Simulation summary

Formula	Symmetry	Method	Remark	ΔEf [eV atom⁻¹]
MoNb10	C2/m, monoclinic	MACE-MPA-0 (machine-learned potential)	-	-0.02
In5AlP4As2	P3m1	MS0	doubtful: it includes the strain energy of another functional's geometry	-0.32